DFT results

compound, symmetry, system, method, remark, computed band gap [eV]
AgAlGeS₄, No. 82, +2% uniaxial strain along [001], SCAN0, -, 4.12
Ag₃Pd₃Sn₂, No. 160, -, r2SCAN, -, 0.00
Bi₂TeO₆, No. 64, "-3% biaxial strain in the (100) plane, other dimensions held", HSE06, -, 3.05
MnGe₂, No. 140, -, r2SCAN, -, 0.00
InGa₃PSb₃, No. 38, +3% biaxial strain in the (100) plane, TASK, -, 0.18
CaSr₄O₅, No. 12, -, HSE06, -, 4.84
Sr3GeO, Pnma, -, SG4, -, 0.32
Ti₂Nb₅, No. 12, -, HSEsol+SOC, -, 0.00
Na₂BaSrB₂O₆, No. 12, C2/m order with 60% unlike pairs, PBE0-1/3, -, 7.08
CuS, No. 12, -, PBEsol, -, 0.00
Ba₄Rh₂AuZn, No. 187, -, optB88-vdW, -, 0.00
Mg₂Hg₂ZnTe₅, No. 119, +2% biaxial strain in the (001) plane, PBEsol, -, 0.50
MnHgTe₂, No. 166, spins parallel, SCAN+rVV10, -, 0.00
CdZrO₃, No. 62, -, HSE06, -, 4.23
La₂YO₂, No. 139, "+3.6% uniaxial strain along [100], other dimensions held", r2SCAN, -, 0.00
Mg₄CuGa, No. 97, +2.4% biaxial strain in the (110) plane, HSE06, -, 0.00
NiCr₂SnO₆, No. 146, -, PBEsol, -, 0.99
Mg4Pd3In, P4/mmm, -, PBEsol, -, 0.00
Sc₃SbIn₂F₁₄, No. 44, -, SCAN, -, 4.11
BeCu₂SiS₄, No. 40, -, HSE06, -, 2.35
BaLaTi₂O₆, No. 123, -, rSCAN, -, 0.00
Pb₄Zn₄Se₂Te₃S₃, No. 6, -, HSE06, "doubtful: the cells may differ in a second way, such as a distortion that only some of them made, so their differences needn't come from the stated change", 0.76
Sc₄Bi₃Se, No. 65, at 4.5 GPa, r2SCAN, -, 0.00
GaAs₃Sb₄Se₄Te₈, No. 6, on the lattice of In3GaSb4Se4Te8, LDA, -, 0.00
Mo₃Pt₅, No. 123, -, optB88-vdW, -, 0.00
Lu₂Cu₂SrPbS₆, No. 38, -0.75% uniaxial strain along [100], HISS, -, 2.97
Ca2ZrSnO6, Pmm2, -, evGW@r2SCAN, -, 5.76
GeBiSe, No. 12, on the lattice of GeSbSe, LDA, -, 0.00
Mn₂ZnGa, No. 123, -, r2SCAN, -, 0.00
Sc₂TeS, No. 166, on the lattice of Y2TeS, HSE06, -, 0.00
Bi₂Ta₂O₇, No. 227, -, HSE06, -, 0.00
orthorhombic CaZrO₃, No. 62, at 8 GPa, HSE06, -, 5.79